Calculated properties

Q: What does PBEsol give for orthorhombic Fe₃CuAl₂ [Amm2]?
A: The maximum local magnetic moment is 1.98 μ_B, the μ_0M_s is 0.90 T, the abs((N_↑ − N_↓)/(N_↑ + N_↓)) at E_F is 1 % and the energy of the lowest non-ferromagnetic order relative to the ferromagnetic state is 22 meV per magnetic atom.